r2SCAN on r2SCAN+rVV10 geometries gives the reaction Si-N + H2O → Si-OH + H-N of one molecule with one Si-N bond in amorphous SiCN:H with a hydrogen content of 21 at.% (simulation cell Si₄₆N₃₂C₂₆H₂₈) (search over bonds of this kind, lowest result) (remark: barely checked against measurements; the glass is a bond-switching model; this glass's gap and easiest reactions may be those of defects; probably about 0.2 eV too low, to judge by coupled cluster on molecules) a transition-state energy relative to the gas-phase molecule and pristine glass of 0.21 eV.
r2SCAN on r2SCAN+rVV10 geometries predicts that one N2 molecule in hydrogenated amorphous carbon with 36 atomic percent hydrogen (simulated as C₉₆H₅₄) (most stable site in a single supercell, center 2.15 Å from the nearest unperturbed host atom, shortest guest–host distance d(N–H) = 2.16 Å) (remark: not checked against measurements; the glass is a bond-switching model; for the intact gas, which may also react with the glass) has a dissolution energy (referenced to the free gas, negative if favorable) of 0.57 eV.
rev-vdW-DF2 gives C incorporated interstitially just under the mixed Co–Si termination of CoSi₂(110) (areal carbon concentration 1.2 nm⁻², lowest-energy configuration with the atom in the first 2.15 Å below the surface) (remark: this method missed its lab check on pure metals) a C incorporation energy referenced to gaseous CH₄ minus 2 H₂ (negative means exothermic) of 2.81 eV and an energy with respect to surface-adsorbed C of 0.44 eV.
LAK on r2SCAN geometries predicts that a Zn atom (bonded to 5 O at 1.96 to 2.24 Å) in amorphous InGaZnO_x (In/Ga/Zn molar ratio 1/3/2) (quenched, defect-free, sample ID 1) (remark: such values missed their lab check; a learned potential made the glass) has a ⁶⁷Zn quadrupolar coupling constant C_Q of -20.4 MHz.
HISS predicts that an O vacancy near the interface of HfO2/SiO2 on Si(001) (1.6 Å into the amorphous SiO2 from interface 2, the first interface of SiO2 with HfO2, at a site bonded to 2 Si, Fermi level at the VBM of Si, against O2 molecules) (remark: one site in one model; not checked against measurements) has an E_f (q = 0) of 5.59 eV.
PBE0-D3(BJ)/SMD//B3LYP-D4 predicts that the aqueous cleavage of the Si-O bond of Si(OPO(OH)2)(OSiH3)2-OSiH3 (a cluster model of SiO2) by H3PO4 (3 additional explicit H₂O, etchant at 1 mol L⁻¹, associative reaction path) (remark: this method missed its lab check) has a relative Gibbs energy of the pre-reactive complex (25 °C, separated reactants as zero) of -18.1 kJ mol⁻¹, a ΔG for forming the first intermediate, an adduct, from the separate reactants at 25 °C of 15.1 kJ mol⁻¹, a Gibbs free energy of the second intermediate (adduct) relative to the separated reactants at 25 °C of 24.9 kJ mol⁻¹, a ΔG(INT3, adduct) vs. separated reactants at 25 °C of 21.3 kJ mol⁻¹, a free energy at 25 °C of the third activated complex (cleavage of the Si-O bond) with the separated reactants taken as zero of 30.6 kJ mol⁻¹ and a Gibbs free energy change from the separated reactants to the product complex at 25 °C of -9.4 kJ mol⁻¹.
DFT-r2SCAN gives Al on Ti's site next to N on O's site in anatase TiO2 (I41/amd) (in its lowest form at each charge) (remark: the pair may not be bound; not checked against measurements) a lowest principal value of the elastic dipole tensor for q = -2, EF = E_VBM (positive = expansive) of -4.4 eV, a middle of the three eigenvalues of the elastic dipole P, charge state q = -2, Fermi level pinned at the VBM, P > 0 for expansion of 1.0 eV and a largest principal elastic dipole component, q = -2, Fermi level referenced to and set at the VBM (positive sign for lattice dilation) of 4.6 eV.
harmonic transition-state theory on r2SCAN+rVV10//rev-vdW-DF2 gives the reaction 2 NH2* → NH3* + NH* on N/Ti-terminated TiN(100) (remark: the same calculation in rev-vdW-DF2 missed its lab check on barriers; a lower minimum than the products' lies just after the saddle) a log10 of the reverse rate coefficient in s⁻¹ per surface site at 300 °C, for unit coverages of the reacting species of 13.1.
rev-vdW-DF2 predicts that Ru(C2H5)Cp(CO)2 adsorbed on Ru(0001) precovered with 5.0 O per nm² (periodic surface cell of 1.59 square nanometres) (remark: this method missed its lab check on clean surfaces) has an adsorption energy ΔE_ads (exothermic negative) of -2.18 eV and an E_ads − E_ads(clean surface), positive if weaker of 0.63 eV.
PBEsol on HSE06 geometries predicts that a regular Si-Si bond with added F (charge 0; spin moment 1 μB; 0.5 Å into the Si from the interface; nearest its centre are Si at 0.6 Å, O at 1.2 Å and O at 1.9 Å) in a stack of atomistic model 3 of SiO₂ on the (001) surface of silicon (remark: atoms' shifts narrowly missed their lab check; one small model of the interface; the passivant doesn't stay bonded at the defect; the named bond stays whole, and another breaks) has an initial-state contribution to the defect-induced O 1s binding-energy shift of an atom 6.2 Å from the defect's center of 0.21 eV.
r2SCAN+rVV10 gives SiMeCl3 adsorbed on amorphous HfO2 with 6.7 OH per nm² (coverage 0.84 per nm², intact) (remark: not checked against measurements; one small patch, and a learned potential made the glass; at best metastable, as a reacted form is lower in r2SCAN+rVV10; a bond of the surface opens) an adsorbate binding energy Eb (more negative = stronger binding) of -1.12 eV.
DFT-r2SCAN gives beryllium-doped tetragonal Hf₀.₅Zr₀.₅O₂ (space group P42/nmc) with Be on 3.12% of its cation sites and compensating vacancies on 1.56% of its O sites (polar-phase (001) in-plane lattice, ε∥ = 0%, this phase in its lowest-energy epitaxial orientation, single quasirandom Zr₁₆Hf₁₅BeO₆₃ supercell) (remark: not checked against measurements; the tetragonal cell is distorted, and is tetragonal only on average) a mean high-frequency relative permittivity of 4.79.
RPBE//rev-vdW-DF2 gives CH3N(C)CHCH(O)N(CH)CH3 adsorbed on Co(0001) (remark: the same calculation in rev-vdW-DF2 missed its lab check) an energy of formation from CH₄(g), NH₃(g), H₂O(g) and H₂(g) of 11.13 eV.
HISS gives a regular Si-O bond near the interface of orthorhombic Hf0.5Zr0.5O2(100) on amorphous SiO2 (0.6 Å into the amorphous SiO2 from interface 1, total charge 0, reaction: among the atoms of Si-O + HF, a step that breaks Hf-O, Hf-O, Si-O, Si-F and O-H and forms Hf-O, Hf-O, Si-F, Si-O and O-H) (remark: one path at one site in one model; may include a change elsewhere in the stack; not checked against measurements) an initial-state energy relative to the isolated neutral site and gas-phase HF of -1.02 eV and a FS energy referenced to the separated reactants, neutral site and gas-phase HF of 1.06 eV.
CCSD(T)//ωB97X-D3(BJ) predicts that the gas-phase dissociative electron attachment e⁻ + Me2NNH2 → NMe2 + NH2⁻ (parent molecule: 1,1-dimethylhydrazine) (remark: not checked against measurements) has a minimum energy thermochemically required for the reaction at 0 K of 1.86 eV.
scalar-relativistic r2SCAN predicts that an isolated neutral Al–Ge atom pair (head-on approach along the lowest potential curve found, at the stated c.m. energy) (remark: not checked against measurements) has a distance of closest approach r0 at E = 1000 eV of 0.4675 Å and a distance of closest approach r0 at E = 3000 eV of 0.3106 Å.
DD-PBE0 on HSE06 geometries gives the Oᵢ–Ga_Zn complex in monoclinic ZnGaInO₄ (#10) (Ga and Zn ordered in rows, charge 0, spin 1/2, about C1 symmetry, nucleus: Ga with 5 O at 1.82 to 2.25 Å, 4.21 Å from the atom with the most spin) (remark: this charge is never the stable one) an e²qQ/h for ⁶⁹Ga of 19.8 MHz and a Voronoi spin population of the atom of 0.003 electrons.
DFT-HSE06 predicts that wurtzite-type AlN with chromium substituted on 8.33% of the cation sites (fully relaxed, single Al₄₄Cr₄N₄₈ SQS, single domain) (remark: not checked against measurements) has a piezoelectric coefficient e33 of 1.81 C/m2, a piezoelectric coefficient e31 of -0.61 C/m2, a piezoelectric coefficient e15 of -0.22 C/m2 and an e31,eff of a substrate-clamped thin film of -1.28 C/m2.
harmonic transition-state theory on rev-vdW-DF2 gives the reaction Ir(cyclo[C(CH2)CHCHCHCH])(cod)* → Ir(cod)* + cyclo[C(CH2)CHCHCHCH]* on Ir(111) (cod: 1,5-cyclooctadiene) (remark: this method missed its lab check on barriers) a log10 of the rate constant of the forward reaction in s⁻¹ at 200 °C of 9.2, a log10 of the rate constant of the forward reaction in s⁻¹ at 300 °C of 10.0, a log10 of the rate constant of the forward reaction in s⁻¹ at 400 °C of 10.5 and a log10 of the reverse rate coefficient in s⁻¹ per surface site at 300 °C, for unit coverages of the reacting species of 4.5.
rev-vdW-DF2 predicts that the reaction AlH3(N(CH3)3)* → AlH2(N(CH3)3)* + H* on Al-terminated Al3Ta(110) (remark: the saddle is mainly another motion than the bond's breaking) has a length of the breaking Al-H bond in the transition state of 2.75 Å, an imaginary frequency of the transition state (magnitude, rigid slab) of 94 cm-1, a Q_ads^TS (Bader, net) of -1.06 e and a ZPE correction to the forward barrier of -0.03 eV.
r2SCAN+rVV10 on r2SCAN geometries gives brittle cleavage along a (111) sheet of Si solutes occupying Rh lattice sites in cubic Rh (#225) (silicon sheet concentration 4.0/nm², equivalent to 1 in every 4 primitive planar cells, neutral supercell, split at an interlayer distance of 2.19 Å) (remark: not checked against measurements) a change in unrelaxed cleavage energy per Si atom with respect to the pristine crystal of -0.43 eV, an ideal cleavage strength (rigid separation, estimated at the opening where the r2SCAN stress peaks) of 35.6 GPa and a relative change in peak traction compared with the pure crystal, estimated at the r2SCAN peak opening of -4.1 %.
a collision-limit estimate on PBE0-D3(BJ) gives the gas-phase reaction Se(SMe)2 → Se(SMe) + SMe (remark: not checked against measurements) a log10 of an upper bound on the high-pressure rate constant in s⁻¹ at 200 °C of -4.0, a log10 of an upper bound on the high-pressure rate constant in s⁻¹ at 300 °C of 0.0 and a log10 of an upper bound on the high-pressure rate constant in s⁻¹ at 400 °C of 2.8.
ωB97M-V/C-PCM//B3LYP-D4 with no outer waters gives the aqueous equilibrium [Zr(OH)4(H2O)2] + H2O2 ⇌ [Zr(O2)(OH)2(H2O)2] + 2 H2O (ligand, in any protonation state: peroxide) (remark: not checked against measurements, and ωB97M-V/SMD's mean absolute error on binding constants is 8.1 log units) a base-10 logarithm of the equilibrium constant at 25 °C of -1.3.
B2GP-PLYP-D3(BJ)//ωB97X-D3(BJ) gives the gas-phase dissociative ionization e⁻ + SiF3(SMe) → SiF3⁺ + SMe + 2 e⁻ (remark: not checked against measurements) a minimum energy thermochemically required for the reaction at 0 K of 13.04 eV.